DFT results

## antiperovskite Er3AlC, n-type carriers
HSE06 results
peak τ-scaled power factor σS²/τ at 300 K: 3.4 ×10¹⁰ W/(m K² s)
peak τ-scaled power factor σS²/τ at 600 K: 9.5 ×10¹⁰ W/(m K² s)
peak τ-scaled power factor σS²/τ at 900 K: 19 ×10¹⁰ W/(m K² s)

## Cs2Pt3S4 in Fmmm, electrons
HSE06+SOC results
peak τ-scaled power factor σS²/τ at 300 K: 26 ×10¹⁰ W/(m K² s)
peak τ-scaled power factor σS²/τ at 600 K: 37 ×10¹⁰ W/(m K² s)
peak τ-scaled power factor σS²/τ at 900 K: 39 ×10¹⁰ W/(m K² s)

## SrIr2In2 in #139
PBEsol+SOC results
a-axis resistivity at 300 K: 30 uOhm cm
c-axis resistivity at 300 K: 16 uOhm cm

## MnFeF5 in #15
r2SCAN+U results
max. phonon frequency: 659 cm^-1
highest longitudinal-optic mode frequency at the Brillouin zone centre: 659 cm^-1
average phonon frequency ⟨ω⟩: 262 cm^-1
Debye temperature from the mean phonon frequency: 503 K
largest gap in the phonon spectrum: 0 cm^-1
E_ZPE: 48.7 meV/atom

## CaCuMg30O32 in #123
r2SCAN results
F_vib(50 K): 73 meV/atom
F_vib(100 K): 72 meV/atom
F_vib(200 K): 68 meV/atom
F_vib(298 K): 57 meV/atom
F_vib(600 K): -12 meV/atom
F_vib(1000 K): -159 meV/atom

## Ag2SnSe3 in Imm2, Ag 3d core level, reference: silver, in space group 225
r2SCAN results
core-electron binding energy (CEBE) measured from the Fermi level: 367.87 eV
binding energy shift ΔE_B: -0.43 eV
initial-state term of the binding energy shift ΔE_B: -1.17 eV
final-state part of the XPS binding energy shift: 0.74 eV

## HoCuIn in #189
r2SCAN results
average vibrational frequency of the holmium atoms: 95 cm^-1
average vibrational frequency of the copper atoms: 135 cm^-1
average vibrational frequency of the indium atoms: 116 cm^-1

## La2YInO6 in #14
r2SCAN results
√⟨u_a²⟩ of La at 298 K: 0.077 Å
u_rms(La) along b at 298 K: 0.073 Å
u_rms,∥c(La, 298 K): 0.082 Å
√⟨u_a²⟩ of Y at 298 K: 0.067 Å
u_rms(Y) along b at 298 K: 0.065 Å
u_rms,∥c(Y, 298 K): 0.069 Å